Computed values

P21/c-phase HfO2 with 6.25% of cation sites Al, 6.25% of cation sites Sc and 3.12% of O sites vacant to compensate charge, fully relaxed, single Hf28Al2Sc2O62 SQS / HSE06 (remark: not checked against measurements) / mean optical permittivity: 4.15
(Sc, Mo) co-doped monoclinic ZrO2 (P21/c) with 6.25% Sc and 3.12% Mo on the cation sites, fully relaxed, single Zr29Sc2MoO64 SQS / r²SCAN+rVV10 (remark: not checked against measurements) / mean optical permittivity: 4.99
t-HfO2:Y (P42/nmc) with 6.25% Y on the cation sublattice and 1.56% charge-compensating V_O on the O sublattice, Hf30Y2O63 SQS supercell, one configuration, matched to the polar phase's (001) plane at +2% biaxial strain, own lowest-energy orientation / r²SCAN+rVV10 (remark: not checked against measurements; the tetragonal cell is distorted, and is tetragonal only on average) / mean optical permittivity: 4.54
t-HfO2:Sm (P42/nmc) with 18.8% Sm on the cation sublattice and 4.69% charge-compensating V_O on the O sublattice, fully relaxed, single Hf26Sm6O61 SQS / r2SCAN (remark: not checked against measurements; the tetragonal cell is distorted, and is tetragonal only on average; the cell is held, and may deform if free; nearer to cubic than to tetragonal) / mean optical permittivity: 4.61
Gd-substituted m-phase HfO2 (P21/c) with a Gd cation fraction of 6.25% and a compensating O-vacancy fraction of 1.56%, fully relaxed, single Hf30Gd2O63 SQS / LDA (remark: not checked against measurements) / mean optical permittivity: 4.91
tetragonal (P42/nmc) ZrO2 with Ga on 6.25% of the cation sites and compensating vacancies on 1.56% of the O sites, clamped to the polar phase's (001) plane at 0% biaxial strain, in its own lowest orientation, one quasi-random Zr30Ga2O63 cell / PBEsol (remark: not checked against measurements) / mean optical permittivity: 5.45
Cd-substituted m-phase Hf0.5Zr0.5O2 (P21/c) with a Cd cation fraction of 3.12% and a compensating O-vacancy fraction of 1.56%, fully relaxed, single Zr16Hf15CdO63 SQS / PBEsol (remark: not checked against measurements) / mean optical permittivity: 5.10
t-ZrO2:Y (P42/nmc) with 6.25% Y on the cation sublattice and 1.56% charge-compensating V_O on the O sublattice, Zr30Y2O63 SQS supercell, one configuration, matched to the polar phase's (111) plane at +2% biaxial strain, own lowest-energy orientation / LDA (remark: not checked against measurements) / mean optical permittivity: 5.44
polar o-phase HfO2 with Zr replacing 50% of the cations plane by plane, in adjacent cation planes normal to its b axis, no external stress, supercell composition Hf16Zr16O64 / r²SCAN+rVV10 (remark: not checked against measurements) / mean optical permittivity: 4.90
Al- and W-codoped o-Hf0.5Zr0.5O2 (Pca2₁), Al at 6.25% and W at 3.12% of the cation sublattice, fully relaxed, single Zr15Hf14Al2WO64 SQS / r2SCAN (remark: not checked against measurements) / mean optical permittivity: 4.82
monoclinic ZrO2, space group P21/c, with Si substituted on 18.8% of the cation sublattice, fully relaxed, single Zr26Si6O64 SQS / r²SCAN+rVV10 (remark: not checked against measurements; the monoclinic phase is strongly distorted; a more distorted form of the stress-free monoclinic phase is lower) / mean optical permittivity: 4.64
polar orthorhombic (Pca21) ZrO2 with Te on 6.25% of the cation sites, fully relaxed, single Zr30Te2O64 SQS / LDA (remark: not checked against measurements) / mean optical permittivity: 5.66
t-HfO2:Lu (P42/nmc) with 6.25% Lu on the cation sublattice and 1.56% charge-compensating V_O on the O sublattice, fully relaxed, single Hf30Lu2O63 SQS / LDA (remark: not checked against measurements) / mean optical permittivity: 5.17
Hf0.5Zr0.5O2 in the monoclinic P21/c phase, Al substituting on 3.12% of cation sites and F on 1.56% of anion sites, fully relaxed, single Zr16Hf15AlO63F SQS / PBEsol (remark: not checked against measurements) / mean optical permittivity: 5.05
polar orthorhombic (Pca21) Hf0.5Zr0.5O2 with Te on 3.12% of the cation sites, fully relaxed, single Zr16Hf15TeO64 SQS / r2SCAN (remark: not checked against measurements) / mean optical permittivity: 4.95
polar o-ZrO2 co-doped with cation-site Nb (12.5%) and anion-site N (6.25%), fully relaxed, single Zr28Nb4O60N4 SQS / PBEsol (remark: not checked against measurements) / mean optical permittivity: 6.02